DFT results

Calculations on α-SnS (space group Pnma) with r2SCAN+rVV10 yield a distance between the nearest tin and sulfur atoms of 2.64 Å.

Calculations on GaPt4Ca2Ge3 (space group P-4m2) with r²SCAN yield a distance between the nearest platinum and germanium atoms of 2.44 Å, a distance between the nearest platinum and gallium atoms of 2.53 Å and a distance between the nearest calcium and platinum atoms of 3.22 Å.

Calculations on Al10Fe2La (space group Cmcm) with r²SCAN yield a distance between the nearest iron and aluminum atoms of 2.53 Å, an Al–Al nearest-neighbor distance of 2.57 Å and a distance between the nearest lanthanum and aluminum atoms of 3.16 Å.

With r2SCAN+rVV10, we obtain for BiZrCa (space group I4/mmm) a Zr–Zr nearest-neighbor distance of 3.13 Å, a distance between the nearest zirconium and bismuth atoms of 3.14 Å and a distance between the nearest calcium and bismuth atoms of 3.20 Å.

Calculations on Zr4LiS8 (space group F-43m) with r²SCAN yield a distance between the nearest lithium and sulfur atoms of 2.40 Å and a distance between the nearest zirconium and sulfur atoms of 2.56 Å.

Calculations on InCrSe3 (space group Pnma) with r2SCAN+rVV10 yield a distance between the nearest chromium and selenium atoms of 2.55 Å and a distance between the nearest indium and selenium atoms of 2.57 Å.

Calculations on CuNa2CsO2 (space group I4/mmm) with r²SCAN yield a distance between the nearest copper and oxygen atoms of 1.80 Å, a distance between the nearest sodium and oxygen atoms of 2.41 Å and a distance between the nearest cesium and oxygen atoms of 3.19 Å.

Calculations on SeF4 (selenium(IV) fluoride) (space group P2_12_12_1) with r2SCAN+rVV10 yield a distance between the nearest selenium and fluorine atoms of 1.70 Å.

With r²SCAN, we obtain for K3AsO3Se (space group P2_1/m) a distance between the nearest arsenic and oxygen atoms of 1.69 Å, a distance between the nearest arsenic and selenium atoms of 2.35 Å and a distance between the nearest potassium and oxygen atoms of 2.62 Å.

With r²SCAN, we obtain for B1 silver(I) bromide a distance between the nearest silver and bromine atoms of 2.89 Å.

Calculations on C10H10CoF6O5 (space group P-1) with r2SCAN+rVV10 yield a distance between the nearest hydrogen and oxygen atoms of 0.97 Å, a distance between the nearest hydrogen and carbon atoms of 1.08 Å, a distance between the nearest carbon and oxygen atoms of 1.25 Å, a distance between the nearest carbon and fluorine atoms of 1.34 Å and a distance between the nearest cobalt and oxygen atoms of 2.01 Å.

With r²SCAN, we obtain for AlPtFeTi (space group F-43m) a distance between the nearest iron and aluminum atoms of 2.62 Å and a distance between the nearest titanium and platinum atoms of 2.62 Å.

With r2SCAN+rVV10, we obtain for BiSbO3 (space group R-3) a distance between the nearest antimony and oxygen atoms of 2.06 Å and a distance between the nearest bismuth and oxygen atoms of 2.28 Å.

Calculations on AuRbBr6 (space group P-1) with r2SCAN+rVV10 yield a Br–Br nearest-neighbor distance of 2.41 Å, a distance between the nearest gold and bromine atoms of 2.45 Å and a distance between the nearest rubidium and bromine atoms of 3.43 Å.

With r2SCAN+rVV10, we obtain for NbMnSe4 (space group C2/m) a distance between the nearest manganese and selenium atoms of 2.53 Å and a distance between the nearest niobium and selenium atoms of 2.57 Å.

With r2SCAN+U, we obtain for Ti3NaCs2F12 (space group R-3m) a distance between the nearest titanium and fluorine atoms of 1.89 Å, a distance between the nearest sodium and fluorine atoms of 2.29 Å and a distance between the nearest cesium and fluorine atoms of 3.15 Å.

With r2SCAN+rVV10, we obtain for ZrRh2Te3 (space group P2_1/m) a distance between the nearest rhodium and tellurium atoms of 2.58 Å and a distance between the nearest rhodium and zirconium atoms of 2.82 Å.

With r2SCAN+rVV10, we obtain for C2H8Li2N10O3 (space group P-1) a distance between the nearest oxygen and hydrogen atoms of 0.97 Å, a distance between the nearest nitrogen and hydrogen atoms of 1.02 Å, a N–N nearest-neighbor distance of 1.30 Å, a distance between the nearest carbon and nitrogen atoms of 1.33 Å and a distance between the nearest lithium and oxygen atoms of 1.90 Å.

With r2SCAN+U, we obtain for Pu7AsCl12 (space group R-3) a distance between the nearest plutonium and chlorine atoms of 2.85 Å and a distance between the nearest plutonium and arsenic atoms of 2.94 Å.

With r2SCAN+rVV10, we obtain for C3H2AgN3O3 (space group P2_1/c) a distance between the nearest nitrogen and hydrogen atoms of 1.01 Å, a distance between the nearest carbon and nitrogen atoms of 1.16 Å, a distance between the nearest oxygen and nitrogen atoms of 1.25 Å, a distance between the nearest carbon and oxygen atoms of 1.27 Å and a distance between the nearest silver and nitrogen atoms of 2.28 Å.

Calculations on Os2Y3O10 (space group P-1) with r²SCAN yield a distance between the nearest osmium and oxygen atoms of 1.87 Å and a distance between the nearest yttrium and oxygen atoms of 2.25 Å.

Calculations on W2CeSi2C (space group P4/mmm) with r²SCAN yield a distance between the nearest tungsten and carbon atoms of 2.11 Å, a Si–Si nearest-neighbor distance of 2.37 Å and a distance between the nearest cerium and carbon atoms of 2.69 Å.

With r²SCAN, we obtain for Mg5Rb2P4 (space group Cmcm) a distance between the nearest magnesium and phosphorus atoms of 2.55 Å and a distance between the nearest rubidium and phosphorus atoms of 3.42 Å.

Calculations on Ce4O4I3Cl (space group P4mm) with r2SCAN+rVV10 yield a distance between the nearest cerium and oxygen atoms of 2.35 Å, a distance between the nearest cerium and chlorine atoms of 3.17 Å and a distance between the nearest cerium and iodine atoms of 3.42 Å.